Computed values

Compound; System; Theory; Remark; Standard Gibbs energy change at 25 °C [kJ/mol]
the aqueous conversion of [VO(C2H6O7P2)(H2O)3] (distorted octahedral, doublet, ligand bound by 2 phosphoryl O, protonated at alcohol O and phosphoryl O ×2) to [VO(C2H6O7P2)(H2O)2] (octahedral, doublet, ligand bound by 1 alcohol OH and 2 phosphoryl O, protonated at coordinated alcohol O and phosphoryl O ×2); "balanced by liquid water; ligand, in any protonation state: 1-hydroxyethane-1,1-diphosphonate"; r2SCAN-D4/SMD//B3LYP-D4 with no outer waters; not checked against measurements; -0.6
the aqueous conversion of [Ti(HPO4)2(OH)2(H2O)]²⁻ (octahedral, singlet, ligand bound by 3 phosphoryl O, protonated at phosphoryl O ×2) to [Ti(HPO4)2(OH)2]²⁻ (octahedral, singlet, ligand bound by 4 phosphoryl O, protonated at phosphoryl O ×2); "balanced by liquid water; ligand, in any protonation state: phosphate"; ωB97M-V/SMD//B3LYP-D4 with 12 explicit outer waters and a learned potential's vibrations; "not checked against measurements; unsure by about 10 kJ/mol"; 31.0
aqueous conversion of [Mg(C10H12N2O8)(H2O)]²⁻ (distorted octahedral, singlet, ligand bound by 2 amine N and 3 carboxyl O) to [Mg(C10H12N2O8)]²⁻ (octahedral, singlet, ligand bound by 2 amine N and 4 carboxyl O); "balanced by liquid water; ligand, in any protonation state: ethylenediaminetetraacetate"; PBE0-D3(BJ)/SMD//B3LYP-D4 with no outer waters; not checked against measurements; -11.9
the aqueous conversion of [Sc(C6H5O7)(H2O)4] (distorted pentagonal bipyramidal, singlet, ligand bound by 1 alcohol O and 2 carboxyl O, protonated at carboxyl O) to [Sc(C6H5O7)(H2O)5] (square antiprismatic, singlet, ligand bound by 1 alcohol OH and 2 carboxyl O, protonated at coordinated alcohol O); "balanced by liquid water; ligand, in any protonation state: citrate"; PBE0-D3(BJ)/SMD//B3LYP-D4 with no outer waters; not checked against measurements; 33.9